Computed values

Mg₂PtSn (space group P4/mmm) by vdW-DF2 (remark: doubtful) => density of states within about 0.2 eV of the Fermi level 0.368 states/eV per atom
MgZrN2 (space group I41/amd), (101) surface, 12.0 Å film by r²SCAN+SOC => surface energy 1.6 J/m²
Zr₂TaSnSe₈, neutral Se vacancy defect (site 4 of 8) in a sheet, periodic cell with 36 atoms by r²SCAN+SOC => work function 5.2 eV
RbMgAgTe₂ (space group I4̄m2), (1 0 0) slab, 13.4 Å slab by HSE06 hybrid DFT => electron affinity 2.6 eV
Ba2Ca2SbBiS (space group I4mm), (100) surface, 5.2 Å film by mBEEF (remark: doubtful: it includes the strain energy of another functional's geometry) => surface energy 0.4 J/m²
Sc₂Ir₃Rh₃B₄ (space group P2/m), Ru substituting for Ir (site 1 of 2), site fraction 1/6 by DFT (PBEsol) => density of states within about 0.4 eV of the Fermi level 0.370 states/eV per atom, spin polarisation near the Fermi level 6.11 %, largest spin moment on one atom 0.154 μB
Ga₅N₄As (space group R3m) by DFT-LDA => density of states within about 0.4 eV of the Fermi level 0.109 states/eV per atom
FeNi₄, thin (100)-oriented layer, film thickness ~7 Å, {211}-oriented with respect to the parent cubic axes, Pt in place of the outermost Ni by DFT-LDA => work function 5.6 eV
TlCu3Se2 (space group C2/m), (100) surface, 13.8 Å film by DFT-LDA (remark: doubtful: it includes the strain energy of another functional's geometry) => surface energy 0.6 J/m²
Zr₃NO (space group R3̄), neutral Zr vacancy defect, periodic cell with 30 atoms by DFT (PBEsol) => density of states within about 0.4 eV of the Fermi level 0.503 states/eV per atom
Sr₃CaCd₄P₆ (space group Cm) by HSE06 hybrid DFT => energy of mixing from Sr2Cd2P3 and Ca2Cd2P3 in the C2/m structure 8.612 meV/atom
Cu2Al3 (space group P-3m1), Li substituting for Cu, 1 in 12 by DFT (PBEsol) (remark: doubtful) => substitution energy 0.6 eV